DFT results

Formula, Space group, System, Functional, Remark, Result
clean Ti(0001) single-crystal surface, -, "ordered monolayer of the amine C10H6F17N (R-NH2 → RNH2*, R = 1H,1H,2H,2H-perfluorodecyl), areal density 3.37 nm⁻², 1-molecule supercell", rev-vdW-DF2, "not checked against measurements; r2SCAN+rVV10's magnetism here may be an artefact; without spin, though the layer may be magnetic", "reaction energy per molecule relative to the uncoated surface and gas-phase molecules (negative = favorable) -1.81 eV; areal reaction energy ΔE/A (uncoated surface and gas as reference, ΔE < 0 favorable) -6.1 eV/nm²"
Ti2CN, #141, "beryllium dopant on a nitrogen site (Be_N), alloy with an ordered atomic arrangement", RPBE on r2SCAN geometries, not checked against measurements, dissolution energy of Be with bulk Be and N2 as reference states 4.33 eV
CH3CH2I* → CH2CH2I* + H* on Mo(110) precovered with 2.9 (CH3)3CN/nm², -, surface cell area 1.75 nm², harmonic transition-state theory on rev-vdW-DF2, "this method missed its lab check on clean surfaces' barriers; an adsorbed state may be short-lived; the barrier may be too high, as the path starts above the reactants' lowest state; the path may rise further; only an estimate, as no saddle converged; further bonds break past the saddle", log10 of the reverse reaction rate per site in s⁻¹ at unit coverages and 300 °C 4.1
"hydroxylated m-HfO2(-111) (terminal OH 2.3 nm⁻², bridging OH 2.3 nm⁻²)", -, "one impact of a neutral 50 eV Ar atom, incident along the normal, aimed at a point 0.1 Å from the highest Hf atom, on a line that passes 1.78 Å from O 0.7 Å below the top and 0.10 Å from Hf 1.7 Å below the top, slab at 0 K, depths below the host's highest atom, negative above it", r2SCAN molecular dynamics, "the pseudopotentials make the closest collision's repulsion too high; the total energy wasn't well conserved; one trajectory, not a mean", potential energy change ΔV at 26.7 fs along the trajectory 14.70 eV; potential energy change ΔV at 34.1 fs along the trajectory 3.82 eV; potential energy change ΔV at 40.5 fs along the trajectory 4.96 eV; potential energy change ΔV at 46.9 fs along the trajectory 6.23 eV; potential energy change ΔV at 87.4 fs along the trajectory 17.21 eV; potential energy change ΔV at 451.8 fs along the trajectory 9.95 eV
WSe2, -, "Se primary knock-on atom (PKA), 2H polytype, coordinated by 3 W, 150-atom supercell, T = 0 K, r2SCAN+rVV10 lattice parameters, recoil direction about 3° from [000-1] and 128° from the direction to a bonded neighbor, impact parameter 0.2 Å with the W atom 4.9 Å ahead", r2SCAN molecular dynamics, not checked against measurements, stored energy E_stored of the relaxed displacement damage from a primary knock-on atom of 51.4 eV 9.10 eV
Rh, #225, "cobalt impurity atom on the (111) facet, surface: vicinal (332) (unreconstructed), step: B (close-packed, triangular microfacet), terrace width: 12.3 Å, coverage: 1 Co/8.0 Å of step, configuration: step-attached adatom", PBEsol, -, local magnetic moment on Co 2.0 μB
rock salt GaN with Mg on 6.25% of the cation sites and Mo on 2.08% of the cation sites, -, "stress-free, one quasi-random Ga44Mg3MoN48 cell", HSE06 on r2SCAN+rVV10 geometries, this method missed its lab check, computed energy gap (counting any defect levels) 2.1 eV
an extra Co atom in amorphous Zn2SiO4, -, mean over cells' lowest sites, PBEsol on r2SCAN geometries, not checked against measurements; a learned potential made the glass; charge or spin leaves the guest in some cells, (0/2+) thermodynamic transition level above the valence band edge 1.81 eV
"hydroxylated α-cristobalite SiO2(101) (single silanols, 4.9 OH/nm²)", -, "N atom (in C2CoNO3; bonded to O and Co) of the adsorbed product of the step Co(CO)3(NO) → Co(CO)2(NO)* + CO, adsorbed at a surface density of 0.61 × 10¹⁴ per cm²", r2SCAN ΔSCF on r2SCAN+rVV10 geometries, "its lab check passed, but had no case like this; the product may have lower forms", "N 1s binding energy (referenced to the vacuum level of the adsorbate-free surface, calibrated to one measured line) 407.14 eV"
alpha-GaN, -, "manganese dopant on a gallium site next to a hydrogen interstitial (Mn_Ga–H_i), charge 0, spin 5/2, about C3v symmetry, nucleus: Ga with 4 N at 1.90 to 1.96 Å, 3.28 Å from the atom with the most spin, mean of 6 alike", PBEsol on HSE06 geometries, the isotropic part lacks core polarization, ⁶⁹Ga isotropic hyperfine coupling 19.5 MHz; ⁶⁹Ga anisotropic hyperfine parameter b (A∥ = a + 2b) 0.94 MHz
SiH3N(CH3)2···SiHCl reactant complex on the gas-phase insertion pathway to CH3N(CH3)SiH2SiH2Cl, -, total electron spin 0, ωB97X-D3(BJ), -, length of the Si–H bond that is cleaved in the reaction 1.47 Å; MBO(Si–H) for the bond broken during the reaction 0.97; internuclear distance R(Si–Si) of the bond created by the reaction 3.18 Å; MBO(Si–Si) for the bond made in the reaction 0.04; Si–H separation for the bond created by the reaction 3.31 Å; Mayer bond order of the Si–H bond formed in the reaction 0.00
unpassivated TiN(100) surface, -, "reaction CCTBA → CO* + C11H10Co2O5* (dissociative adsorption), 1.16 nm² surface cell", RPBE//r2SCAN+rVV10, r2SCAN+rVV10 missed its lab check on barriers; its electronic state is in doubt, activation energy from the adsorbed state 0.64 eV; transition-state energy relative to the separated reactants 1.19 eV; energy barrier of the reverse step 0.77 eV; overall energy barrier (largest rise from any state to a later one) 1.19 eV
SiOC(CH3)(CHC(CH3)(O)) adsorbed on Sc/Si-terminated ScSi(010) (axes c < a < b), -, -, rev-vdW-DF2, this method missed its lab check, "formation energy referenced to gas-phase CH4, H2O, SiH4 and H2 2.39 eV"
diamond-cubic Ge, -, "substitutional silicon next to an oxygen interstitial (Si_Ge–O_i), at the measured lattice, charge 0, Cs symmetry, atom: the defect's Si, with 1 O and 3 Ge as neighbours", r2SCAN, -, Einstein frequency along the stiffest axis (all other atoms fixed) 587 cm^-1; Einstein wavenumber along the intermediate principal axis (all other atoms fixed) 379 cm^-1; lowest principal Einstein frequency of the atom with the rest of the lattice held fixed 368 cm^-1
TaN, #189, tin interstitial migration, r2SCAN, not checked against measurements, "migration barrier Em (∥ [001]) 3.51 eV; Em (3D), upper bound 4.15 eV"
interstitial H near the interface of pseudomorphic Si on Si0.75Ge0.25(001), -, "d = 4.1 Å from interface 1 into Si0.75Ge0.25, q = +1: 2 Si neighbours, q = -1: 1 Si neighbours", HSE06, one site in one model; a metastable level; this method missed its lab check, "Fermi level position above the Si0.75Ge0.25 VBM where the stable charge state changes between +1 and 0 0.72 eV; depth of the (+1/0) level below the Si0.75Ge0.25 conduction band minimum 0.29 eV; thermodynamic transition level ε(+1/0) relative to the Si valence band maximum 0.88 eV; Ec − E(+1/0), Si 0.10 eV; Fermi level position above the Si0.75Ge0.25 VBM where the stable charge state changes between 0 and -1 0.34 eV; depth of the (0/-1) level below the Si0.75Ge0.25 conduction band minimum 0.67 eV"
Si(100)-(2×1)-H phase with all dimers doubly occupied as H–Si–Si–H, -, "band of the rock of CH3 bonded to C (mixed with the motion of the slab's own bonds; skeletal bend at Mo bonded to three N and Si; the 5th highest in wavenumber of 5 such; one mode per cell) at the reacting site after the step Si-H* + Mo(NtBu)2(NMe2)2 → Si-Mo(NtBu)2(NMe2)* + HNMe2, cell area 1.2 nm²", PBEsol, "not checked against measurements; the product may have lower forms; less sure, as it couples to atoms that were held; rough, from few k-points", IR intensity per cell summed over both in-plane directions 0.1 km/mol
clean Ta(110) single-crystal surface, -, "ordered monolayer of the phosphonic acid C6H7O3P (R-PO(OH)2 → RPO3* + H2, R = phenyl), areal density 5.21 nm⁻², 2-molecule supercell", rev-vdW-DF2, this kind of calculation missed its lab check; such changes were mostly too negative, work-function modification Δϕ due to the coating -2.94 eV
MoOI2 adsorbed on Mo/Si-terminated tetragonal MoSi2(110), -, -, detailed balance with unit sticking on optB88-vdW//rev-vdW-DF2, the same calculation in rev-vdW-DF2 missed its lab check on binding energies, lg(k_des/s⁻¹) at T = 200 °C -35.2; lg(k_des/s⁻¹) at T = 300 °C -25.7; lg(k_des/s⁻¹) at T = 400 °C -19.0
freestanding 1L h-BN, -, "one impact of a neutral 5 eV H atom, incident along the normal, on a line that passes 0.71 Å from B at the top and 0.73 Å from N at the top, slab at 0 K, at the moment of the greatest force on the projectile", PBEsol on r2SCAN geometries, "not checked against measurements; one trajectory, not a mean", "relative potential energy (reference: substrate at rest, projectile far from the surface) 4.23 eV"
the aqueous equilibrium [MoO(OH)3(H2O)] + C2H2O4 ⇌ [MoO(C2O4)(OH)(H2O)2] + H2O, -, "ligand, in any protonation state: oxalate", PBE0-D3(BJ)/SMD//B3LYP-D4 with 12 explicit outer waters, "not checked against measurements, and ωB97M-V/SMD's mean absolute error on binding constants is 2.5 log units", decadic logarithm of Keq at 25 °C 7.1
amorphous indium gallium oxide with an atomic In:Ga ratio of 1:2, -, "Ga atom (bonded to 4 O at 1.83 to 1.94 Å), defect-free quenched configuration #5", r2SCAN, such values missed their lab check; a learned potential made the glass, ⁷¹Ga QCC (C_Q) -20.9 MHz; EFG asymmetry parameter η 0.88
diffusion of the Al self-interstitial along the coincidence interface of NiAl(110) with Ta-terminated WC-type TaN(0001), -, "13:20 supercell match, relative rotation 16.1°, with the strain (1.5% and -0.6%) applied to TaN", PBEsol, the same calculation in r2SCAN missed its lab check; an idealized interface; a path might leave an antisite behind, [001] migration barrier 1.69 eV; [1-10] migration barrier 1.69 eV
Ta in place of Hf paired with N in place of O at the 180° domain wall on (100) in polar orthorhombic (Pca21) HfO2, -, "with the tetragonal pattern reversed and the polar layers in register, charge 0, defect at (0, 0, 0) and (0.25, -0.25, 0.25) of the non-polar parent's cell, 3-fold O site, one defect per 51 Å² of wall", PBEsol on r2SCAN+rVV10 geometries, not checked against measurements; the wall slides freely from some places, "binding energy of the defect to the domain wall, positive for attraction 0.089 eV"
TaAs, #109, "self-supporting film (orientation (001), thickness 0.59 nm), 4 atomic layers thick, inequivalent surfaces, Ta-terminated top covered by an ordered oxygen overlayer at 8.4 atoms nm⁻², T = 300 K, current ∥ the less conductive in-plane ⟨100⟩ axis", RPBE on rescaled r2SCAN geometries, not checked against measurements, Sharvin conductance per width GSh/W at a Fermi-level offset of -0.2 eV 2.96 G₀/nm; Sharvin conductance per width GSh/W at a Fermi-level offset of -0.1 eV 2.81 G₀/nm; Sharvin conductance per width GSh/W at a Fermi-level offset of +0.1 eV 2.96 G₀/nm; Sharvin conductance per width GSh/W at a Fermi-level offset of +0.2 eV 3.11 G₀/nm
β-Si3N4(0001) with 6.0 OH and 6.0 NH per nm², -, "band of the antisymmetric Hf-N stretch of N bonded to two C and Hf (mixed with the rock of CH3 bonded to N; symmetric N-C stretch of CH3 bonded to N; 2 modes per cell) at the reacting site after the step O-H* + Hf(NMe2)4 → O-Hf(NMe2)3* + HNMe2, 1.5 nm² cell", PBEsol, such values missed their lab check in r2SCAN+rVV10; the product may have lower forms, intensity-weighted average harmonic wavenumber 531 cm^-1
HfSiO4, #141, "phosphorus dopant on a silicon site next to a vacant oxygen site (P_Si–Va_O), charge 0, spin 1/2, about Cs symmetry, nucleus: P with 3 O at 1.61 to 1.64 Å, part of the defect, 3.06 Å from the atom with the most spin", r2SCAN on HSE06 geometries, this charge is never the stable one, Voronoi atomic spin population ρ 0.143 electrons
monoclinic (P21/c) Hf0.5Zr0.5O2 with La on 6.25% of the cation sites and Cl on 3.12% of the anion sites, -, "stress-free, one quasi-random Hf15Zr15La2O62Cl2 cell", HSE06 on r2SCAN+rVV10 geometries, not checked against measurements, computed energy gap (counting any defect levels) 5.3 eV
wurtzite BeO, #186, "zinc interstitial (Zn_i), in the lowest-energy configuration along its migration path", PBEsol, a rival form or path lies close; not checked against measurements, defect relaxation volume for q = 0 20.8 Å^3
ionization of [TaO(C2HO4)(C2O4)(H2O)2] in water to its conjugate base [Ta(C2O4)2(OH)2(H2O)]⁻ and H⁺, -, "ligand, in any protonation state: oxalate", r2SCAN-D4/SMD//B3LYP-D4 with 12 explicit outer waters, the same calculation in ωB97M-V/SMD missed its lab check; the method's mean absolute error on like measurements is 2.6 log units, −log Ka at 25 °C -2.1
amorphous In-Zn oxide (In:Zn = 1:2), -, "O atom (bonded to 3 In and 1 Zn; 3.57 Å from the defect) at interstitial H (charge +1; as a hydroxyl; nearest metals Zn at 2.3 Å, Zn at 2.5 Å, In at 2.7 Å, In at 2.7 Å and In at 2.7 Å)", LAK on r2SCAN geometries, "such values missed their lab check; a learned potential made the glass; the sign means little, as η is near 1", C_Q(¹⁷O) -1.71 MHz
gaseous MoCl5(thf)⁺, -, "singlet, cation of: pentachloro(tetrahydrofuran)molybdenum", ωB97X-D3(BJ), -, Hirshfeld charge on Mo 0.78 e; minimum Hirshfeld charge on a single Cl atom -0.04 e; maximum Cl partial atomic charge (Hirshfeld) 0.05 e; q_Hirshfeld(thf) 0.32 e